At the HSE06 on r²SCAN+rVV10 geometries level, wurtzite AlN with 25% Zn and 25% Ge on the cation sublattice (fully relaxed, one Al24Zn12Ge12N48 SQS, uniform switching through the layered hexagonal (P6_3/mmc) structure) (remark: not checked against measurements) shows a polarisation switching barrier of 376.9 meV per formula unit.

According to PBEsol, polar orthorhombic (Pca21) Hf0.5Zr0.5O2 with Tb on 6.25% of the cation sites and compensating vacancies on 1.56% of the O sites (stress-free, one quasi-random Hf15Zr15Tb2O63 cell, uniform polarization reversal through the tetragonal structure) (remark: not checked against measurements) has a polarisation switching barrier of 45.7 meV per formula unit, an energy of the switched state relative to the initial state, with the dopant sites unchanged of 17.8 meV per formula unit and a half the switched polarization along c of 49.3 μC/cm2.

At the PBEsol level, HfO2:Y (Pca2₁, 12.5% cation-site substitution, 3.12% of O sites vacant for charge balance) ((001) epitaxial film, 0% biaxial strain, alloy modeled by one Hf28Y4O62 SQS, polarization reversal of 32 formula units along the lowest path found without constraints) (remark: not checked against measurements; its saddle is one of uniform reversal) shows a polarisation switching barrier of 34.7 meV per formula unit.

At the HSE06 on r²SCAN+rVV10 geometries level, wurtzite Al0.75Sc0.25N with Mg on 8.33% of the cation sites and Hf on 8.33% of the cation sites (stress-free, one quasi-random Al28Sc12Hf4Mg4N48 cell, uniform polarization reversal through the layered hexagonal structure) (remark: not checked against measurements) shows a polarisation switching barrier of 50.6 meV per formula unit.

According to HSE06 on r²SCAN+rVV10 geometries, Pca2₁ HfO2 with Mg on 6.25% and Mo on 6.25% of the cation sites (zero external stress, single Hf28Mg2Mo2O64 SQS cell, concerted ferroelectric switching by O migration across the cation layers via Pbcm) (remark: not checked against measurements) has a polarisation switching barrier of 170.1 meV per formula unit.

At the HSE06 on r²SCAN+rVV10 geometries level, ZrO2:Nd (Pca2₁, 6.25% cation-site substitution, 1.56% of O sites vacant for charge balance) ((111) epitaxial film, -2% biaxial strain, alloy modeled by one Zr30Nd2O63 SQS, polarization reversal of 32 formula units along the lowest path found without constraints) (remark: not checked against measurements) shows a polarisation switching barrier of 27.6 meV per formula unit.

At the PBEsol level, polar orthorhombic (Pca21) HfO2 with Nd on 6.25% of the cation sites and compensating vacancies on 1.56% of the O sites ((111) film at +2% biaxial strain, one quasi-random Hf30Nd2O63 cell, lowest unconstrained path found for polarization reversal in 32 formula units) (remark: not checked against measurements) shows a polarisation switching barrier of 37.7 meV per formula unit.

According to PBEsol, Pca2₁ ZrO2 with 3.12% Sc on cation sites and 1.56% Cl on anion sites (stress-free, one SQS (Zr31ScO63Cl), homogeneous switching, polar layers become spacers and spacers become polar) (remark: not checked against measurements; another path to the same state is lower) has a polarisation switching barrier of 94.2 meV per formula unit.

At the HSE06 on r²SCAN+rVV10 geometries level, w-Zn0.67Mg0.33O:Ca with Ca at 4.17% of cation sites (unstressed, one Zn30Mg16Ca2O48 SQS, +P to −P along the lowest unconstrained path located, 48 f.u. switched) (remark: not checked against measurements; its saddle is one of uniform reversal) shows a polarisation switching barrier of 64.1 meV per formula unit.

At the LDA level, polar orthorhombic (Pca21) HfO2 with Se on 3.12% of the anion sites (stress-free, Hf32O62Se2 cell, lowest unconstrained path found for polarization reversal in 32 formula units) (remark: not checked against measurements; the path passes a structure below both polar states) shows a polarisation switching barrier of 29.3 meV per formula unit.

At the LDA level, HfO2:Tb (Pca2₁, 6.25% cation-site substitution, 1.56% of O sites vacant for charge balance) (unstressed, one Hf30Tb2O63 SQS, +P to −P along the lowest unconstrained path located, 32 f.u. switched) (remark: not checked against measurements) shows a polarisation switching barrier of 48.6 meV per formula unit.

At the r²SCAN+rVV10 level, wurtzite AlN with 12.5% Sr and 12.5% Sn on the cation sublattice (fully relaxed, one Al36Sr6Sn6N48 SQS, uniform switching through the layered hexagonal (P6_3/mmc) structure) (remark: not checked against measurements) shows a polarisation switching barrier of 278.4 meV per formula unit, an energy of the switched state relative to the initial state, with the dopant sites unchanged of -15.7 meV per formula unit and a half the switched polarization along c of 122.2 μC/cm2.

According to PBEsol, Pca2₁ Hf0.5Zr0.5O2 with 12.5% Gd on cation sites and 6.25% F on anion sites (stress-free, one SQS (Hf14Zr14Gd4O60F4), homogeneous switching, polar layers become spacers and spacers become polar) (remark: not checked against measurements) has a polarisation switching barrier of 75.6 meV per formula unit, an energy of the switched state relative to the initial state, with the dopant sites unchanged of 56.8 meV per formula unit and a half the switched polarization along c of 48.3 μC/cm2.

At the PBEsol level, Pca2₁ Hf0.75Zr0.25O2 with 6.25% Si on the cation sites (cell relaxed to zero stress, single Hf23Zr7Si2O64 SQS, all units switched together via the tetragonal structure) (remark: not checked against measurements; the tetragonal structure is distorted) shows a polarisation switching barrier of 25.4 meV per formula unit, an energy of the switched state relative to the initial state, with the dopant sites unchanged of 5.8 meV per formula unit and a half the switched polarization along c of 43.1 μC/cm2.

According to HSE06 on r²SCAN+rVV10 geometries, polar orthorhombic (Pca21) HfO2 with Ho on 12.5% of the cation sites and compensating vacancies on 3.12% of the O sites (stress-free, one quasi-random Hf28Ho4O62 cell, uniform polarization reversal with the polar and spacer layers swapping roles) (remark: not checked against measurements) has a polarisation switching barrier of 46.9 meV per formula unit.

According to LDA, Pca2₁ Hf0.25Zr0.75O2 with 3.12% Ti on the cation sites (cell relaxed to zero stress, single Zr24Hf7TiO64 SQS, all units switched together via the tetragonal structure) (remark: not checked against measurements) has a polarisation switching barrier of 44.4 meV per formula unit, an energy of the switched state relative to the initial state, with the dopant sites unchanged of 0.3 meV per formula unit and a half the switched polarization along c of 56.7 μC/cm2.

According to PBEsol, cation-deficient wurtzite Zn0.67Mg0.33O with 6.25% of cation sites vacant to compensate Al on 12.5% of cation sites (unstressed, one Zn23Mg16Al6O48 SQS, +P to −P along the lowest unconstrained path located, 48 f.u. switched) (remark: not checked against measurements) has a polarisation switching barrier of 21.2 meV per formula unit.

According to r²SCAN+rVV10, polar orthorhombic (Pca21) Hf0.5Zr0.5O2 with Mg on 6.25% of the cation sites and compensating vacancies on 3.12% of the O sites ((001) film at -2% biaxial strain, one quasi-random Hf15Zr15Mg2O62 cell, lowest unconstrained path found for polarization reversal in 32 formula units) (remark: not checked against measurements) has a polarisation switching barrier of 27.9 meV per formula unit.

According to r²SCAN+rVV10, Pca2₁ Hf0.5Zr0.5O2 with Sc on 9.38% and V on 9.38% of the cation sites (zero external stress, single Hf13Zr13Sc3V3O64 SQS cell, concerted ferroelectric switching by O migration across the cation layers via Pbcm) (remark: not checked against measurements) has a polarisation switching barrier of 113.2 meV per formula unit, an energy of the switched state relative to the initial state, with the dopant sites unchanged of 2.4 meV per formula unit and a half the switched polarization along c of 76.7 μC/cm2.

At the LDA level, w-GaN:In with In at 8.33% of cation sites ((0001) film with ε_xx = ε_yy = -1% in the film plane, one Ga44In4N48 SQS supercell, all dipoles reversed together via the layered hexagonal structure) (remark: not checked against measurements) shows a polarisation switching barrier of 622.3 meV per formula unit, an energy of the switched state relative to the initial state, with the dopant sites unchanged of 0.0 meV per formula unit and a half the switched polarization along c of 138.1 μC/cm2.

According to LDA, wurtzite ZnO with Be on 25% of the cation sites ((0001) film at 0% biaxial strain, one quasi-random Zn36Be12O48 cell, lowest unconstrained path found for polarization reversal in 48 formula units) (remark: not checked against measurements) has a polarisation switching barrier of 54.3 meV per formula unit.

According to LDA, w-ZnO:Cd with Cd at 8.33% of cation sites ((0001) epitaxial film, +1% biaxial strain, alloy modeled by one Zn44Cd4O48 SQS, polarization reversal of 48 formula units along the lowest path found without constraints) (remark: not checked against measurements) has a polarisation switching barrier of 60.2 meV per formula unit.

At the r²SCAN+rVV10 level, polar orthorhombic (Pca21) ZrO2 with Mg on 3.12% of the cation sites and W on 3.12% of the cation sites (stress-free, one quasi-random Zr30MgWO64 cell, uniform polarization reversal with oxygen crossing the cation planes, through Pbcm) (remark: not checked against measurements) shows a polarisation switching barrier of 128.3 meV per formula unit, an energy of the switched state relative to the initial state, with the dopant sites unchanged of -1.3 meV per formula unit and a half the switched polarization along c of 67.9 μC/cm2.

At the HSE06 on r²SCAN+rVV10 geometries level, polar orthorhombic (Pca21) ZrO2 with Ti on 12.5% of the cation sites ((111) film at 0% biaxial strain, one quasi-random Zr28Ti4O64 cell, lowest unconstrained path found for polarization reversal in 32 formula units) (remark: not checked against measurements) shows a polarisation switching barrier of 7.7 meV per formula unit.

According to HSE06 on r²SCAN+rVV10 geometries, HfO2:Sc (Pca2₁, 6.25% cation-site substitution, 1.56% of O sites vacant for charge balance) ((111)-oriented film at 0% epitaxial strain, biaxial, one Hf30Sc2O63 special quasirandom structure, uniform switching in which polar layers become spacers and vice versa) (remark: not checked against measurements) has a polarisation switching barrier of 66.5 meV per formula unit.

At the PBEsol level, wurtzite AlN with As on 4.17% of the anion sites (stress-free, Al48N46As2 cell, uniform polarization reversal through the layered hexagonal structure) (remark: not checked against measurements) shows a polarisation switching barrier of 262.5 meV per formula unit, an energy of the switched state relative to the initial state, with the dopant sites unchanged of 0.0 meV per formula unit and a half the switched polarization along c of 128.9 μC/cm2.

At the r²SCAN+rVV10 level, oxygen-deficient ferroelectric o-phase Hf0.5Zr0.5O2 (Pca2_1), uncompensated, O-site vacancy fraction 3.12% ((111)-oriented film at 0% epitaxial strain, biaxial, one Hf16Zr16O62 special quasirandom structure, uniform switching in which polar layers become spacers and vice versa) (remark: not checked against measurements) shows a polarisation switching barrier of 65.1 meV per formula unit, an energy of the switched state relative to the initial state, with the dopant sites unchanged of 15.8 meV per formula unit, a half the switched polarization along c of 54.9 μC/cm2 and an OOP spontaneous polarization of 32.1 μC/cm2.

At the HSE06 on r²SCAN+rVV10 geometries level, wurtzite AlN with Ca on 8.33% of the cation sites and Zr on 8.33% of the cation sites ((0001) film at +2% biaxial strain, one quasi-random Al40Ca4Zr4N48 cell, uniform polarization reversal through the layered hexagonal structure) (remark: not checked against measurements) shows a polarisation switching barrier of 234.4 meV per formula unit.

According to r²SCAN+rVV10, wurtzite AlN with 16.7% Zn and 16.7% Hf on the cation sublattice ((0001) epitaxial film, +2% biaxial strain, alloy modeled by one Al32Zn8Hf8N48 SQS, polarization reversal of 48 formula units along the lowest path found without constraints) (remark: not checked against measurements) has a polarisation switching barrier of 65.1 meV per formula unit.

At the PBEsol level, ZrO2:Er (Pca2₁, 6.25% cation-site substitution, 1.56% of O sites vacant for charge balance) ((111) epitaxial film, -2% biaxial strain, alloy modeled by one Zr30Er2O63 SQS, polarization reversal of 32 formula units along the lowest path found without constraints) (remark: not checked against measurements) shows a polarisation switching barrier of 21.9 meV per formula unit.

At the LDA level, wurtzite AlN with 8.33% Be and 8.33% Sn on the cation sublattice (fully relaxed, one Al40Be4Sn4N48 SQS, uniform switching through the layered hexagonal (P6_3/mmc) structure) (remark: not checked against measurements) shows a polarisation switching barrier of 226.4 meV per formula unit, an energy of the switched state relative to the initial state, with the dopant sites unchanged of 1.5 meV per formula unit and a half the switched polarization along c of 134.7 μC/cm2.

According to r²SCAN+rVV10, wurtzite AlN with Ga on 12.5% of the cation sites and Y on 12.5% of the cation sites (stress-free, one quasi-random Al36Ga6Y6N48 cell, uniform polarization reversal through the layered hexagonal structure) (remark: not checked against measurements) has a polarisation switching barrier of 243.8 meV per formula unit and an energy of the switched state relative to the initial state, with the dopant sites unchanged of -1.8 meV per formula unit.